Computed values

N at the coincidence interface of Mo(001) with TiN(001), one solute atom per 0.79 nm², matched at 8:9 surface cells, rotated by 45°, TiN strained by -0.7% and -0.7%
functional: DFT-PBEsol
remark: not checked against measurements; an idealized interface, with no sites tried inside the TiN; this functional has a lower form
energy change on moving the solute from an interstitial site in bulk Mo to the most stable segregation site: -1.67 eV